Calculated properties

GaAs, H in an interstitial position paired with a vacancy on the Ga sublattice, charge -1, spin 1/2, about Cs symmetry, nucleus: Ga with 4 As at 2.43 to 2.48 Å, 2.43 Å from the atom with the most spin, mean of 2 alike by DD-PBE0 on HSE06 geometries (remark: probably depends on the cell's size; rough, as it's sensitive to the k-mesh; the isotropic part lacks core polarization) -> isotropic ⁶⁹Ga hyperfine coupling a -20.7 MHz, axial ⁶⁹Ga hyperfine coupling b (A∥ = a + 2b) 1.84 MHz
GaN, vacancy on the N sublattice paired with Fe substituting for Ga, charge 0, spin 2, about Cs symmetry, nucleus: Ga with 4 N at 1.95 Å, 3.22 Å from the atom with the most spin by r²SCAN on HSE06 geometries (remark: the isotropic part lacks core polarization; in a test radical the isotropic part was over 25% off the all-electron value) -> isotropic ⁶⁹Ga hyperfine coupling a 12.4 MHz, axial ⁶⁹Ga hyperfine coupling b (A∥ = a + 2b) 1.12 MHz
monoclinic Ga₂O₃, N substituting for O paired with N substituting for O, charge +1, spin 1/2, on the O site with 3 Ga at a mean 1.87 Å and the O site with 3 Ga at a mean 1.87 Å, about C2h symmetry, nucleus: Ga with 4 O at 1.83 to 1.86 Å, 4.16 Å from the atom with the most spin, mean of 4 alike by r²SCAN on HSE06 geometries (remark: this charge is never the stable one; the isotropic part lacks core polarization; in a test radical the isotropic part was over 25% off the all-electron value) -> isotropic ⁶⁹Ga hyperfine coupling a -3.25 MHz, axial ⁶⁹Ga hyperfine coupling b (A∥ = a + 2b) 0.20 MHz
InGaZnO₄ (P2/m, #10), Sb substituting for Ga, Ga and Zn ordered in rows, charge +1, spin 1/2, about Cs symmetry, nucleus: Ga with 5 O at 1.85 to 2.24 Å, 3.43 Å from the atom with the most spin, mean of 2 alike by DD-PBE0 on HSE06 geometries (remark: this charge is never the stable one; the isotropic part lacks core polarization) -> isotropic ⁶⁹Ga hyperfine coupling a 137 MHz, axial ⁶⁹Ga hyperfine coupling b (A∥ = a + 2b) 5.75 MHz